Simulation summary

When tetragonal Pd2Ca3 (P4/mbm) is calculated with HSE (remark: doubtful: it includes the strain energy of another functional's geometry), the formation energy is -0.7 eV per atom.
When orthorhombic TiNbZrGe2 (Cmmm) is calculated with SevenNet-0 (machine-learned potential), the formation energy is -0.7 eV per atom.